Computed values

Crystal & System & Method & Remark & Result \\
\hline
2×1-reconstructed (100) face of silicon with one hydrogen atom chemisorbed on every dimer atom & band of the antisymmetric deformation of CH3 bonded to N (8 modes per cell) at the reacting site after the step Si-H* + HfCp(NMe2)3 → Si-Hf(C5H5)(NMe2)2* + HNMe2, 1.2 nm² supercell & PBEsol & not checked against measurements; the product may have lower forms & absolute IR intensity A per cell (E-field perpendicular to the surface) 11 km/mol \\
W adatom on freestanding perfect graphene, biaxially stretched by 4% & - & rev-vdW-DF2 on r²SCAN+rVV10 geometries & not checked against measurements; assumes that the spin changes freely & trans-sheet penetration energy barrier measured from the as-landed position 3.19 eV \\
freestanding ZrO2 membrane with (110) faces and 6 cation layers, derived from the tetragonal P42/nmc polymorph & Miller indices referred to a 3.6 × 3.6 × 5.2 Å cell, 2 HCl adsorbed per 26 Å² surface cell on each side & r²SCAN+rVV10 & not checked against measurements; it may have no barrier to the lower form; only metastable & avg. cation Bader charge, cation layer no. 1 from surface, avg. of both faces 2.64 e; avg. cation Bader charge, cation layer no. 2 from surface, avg. of both faces 2.69 e; avg. cation Bader charge, cation layer no. 3 from surface, avg. of both faces 2.68 e \\
interstitial O atom in the vicinity of the a-Al2O3/a-InGaZnO4 interface & 5.0 Å from interface 2 in a-Al2O3, coordinated by 2 Al and 1 O in the 0 charge state and by 3 Al in the -2 charge state & TASK & one site in one model; a metastable level in HSE06; not converged with the cell's size; the same calculation in HSE06 missed its lab check & E(0/-1) − EV, with EV of amorphous InGaZnO4 1.01 eV; E(-1/-2) − EV, with EV of amorphous InGaZnO4 1.00 eV \\
neutral B atom interacting with a neutral Hf atom in vacuum & ΔE = E_pair − ΣE_atom, lowest electronic state identified & scalar-relativistic Hartree-Fock & not checked against measurements & E_int at R = 0.45 Å 774.4 eV; E_int at R = 0.5 Å 564.2 eV; E_int at R = 0.6 Å 318.4 eV \\
hydroxyl-terminated α-Al2O3(0001) at a bridging OH coverage of 15.3 nm⁻² & N atom (in C6H17HfN2O; bonded to 2 C and Hf; one of 2 alike) of the adsorbed product of the step O-Hf(NEtMe)3* + H2O → O-Hf(NEtMe)2(OH)* + HNEtMe (earlier: Hf(NEtMe)4 binds at O-H and loses NEtMe as HNEtMe), surface concentration Γ = 0.73 nm⁻² & r²SCAN+rVV10 & the product may have lower forms & shortest N–C bond length 1.44 Å; longest N–C bond length 1.45 Å; N-Hf bond distance 2.05 Å; perpendicular height above the outermost heavy atom of the adsorbate-free substrate 2.8 Å \\
the aqueous conversion of [VO(H2O2)(O2)2]⁻ (roughly pentagonal pyramidal, singlet, ligand bound by 4 O and 1 OH, protonated at O and coordinated O) to [VO(HO2)2(O2)]⁻ (pentagonal pyramidal, singlet, ligand bound by 4 O and 1 OH, protonated at O and coordinated O) & balanced by liquid water; ligand, in any protonation state: peroxide & LC-ωPBE-D3(BJ)/SMD//B3LYP-D4 with no outer waters & not checked against measurements & Gibbs energy change under standard-state conditions at 25 °C 1.0 kJ mol⁻¹ \\
Sc(C2H5)I2* → ScI2* + C2H5* on Al/Sc-terminated Al3Sc(111) & - & rev-vdW-DF2 & this method puts whole depositions too far uphill & energy of reaction with all species adsorbed separately 0.18 eV \\